Q: What does PBEsol give for the (100) rutile-type ruthenium dioxide surface (8.9 Å film)?
A: The D(E) averaged from about 0.2 eV below to about 0.2 eV above EF is 0.545 states/eV per atom.

Task: estimate the vdW-DF result for the (100) TaWN2 surface in Imm2 (5.8 Å film).
Answer: D(E) averaged from about 0.2 eV below to about 0.2 eV above EF 0.634 states/eV per atom

Task: estimate the PBEsol result for the (010) marcasite iron ditelluride surface (12.3 Å film) (remark: doubtful).
Answer: surface energy γ 1.11 J/m^2

Task: estimate the PBEsol+D3(BJ) result for substitutional I on the Br site in a sheet of gold(I) bromide (1 in 18).
Answer: calculated largest spacing between adjacent energy levels near the Fermi level 2.001 eV and calculated E_LUMO − E_HOMO 2.001 eV

Task: estimate the LDA result for a neutral Se interstitial in antifluorite K2Se in Fm-3m (24-atom cell).
Answer: maximum change in position of a host atom 0.496 angstrom

Q: What does MS2 give for As substituting for P in Pd5InP in P4/mmm (25% As)?
A: The D(E) averaged from about 0.4 eV below to about 0.4 eV above EF is 0.205 states/eV per atom.

Q: What does LDA give for substitutional Ga on the Sn site in alpha-tin monoxide (1 in 16)?
A: The D(E) averaged from about 0.4 eV below to about 0.4 eV above EF is 0.097 states/eV per atom.

Task: estimate the LDA result for substitutional P on the O site (next to 2 Ru and 1 W) in WRuO4 in Cmmm (6.25% P).
Answer: D(E) averaged from about 0.4 eV below to about 0.4 eV above EF 0.391 states/eV per atom